DFT results

tetragonal Rb2TeO2F4 [I4/m] was studied in HSE06, where its computed width of the largest electronic gap close to E_F equals 5.415 eV and its computed occupied-unoccupied gap equals 5.415 eV.

Experimentally, Cu2CdSnSe4 (I-42m) has a band gap of 0.9 eV. stannite Cu2CdSnSe4 [I-42m] was studied in TM, where its computed width of the largest electronic gap close to E_F equals 0.339 eV and its computed occupied-unoccupied gap equals 0.000 eV.